Simulation summary

Q: What does r2SCAN give for F₁₈Li₆SiSn₂ in P3?
A: The volume per atom is 10.8 Å^3/atom.

Task: estimate the PBEsol result for Sn6B3O9BrCl2 in R3.
Answer: volume per atom 18.1 Å^3/atom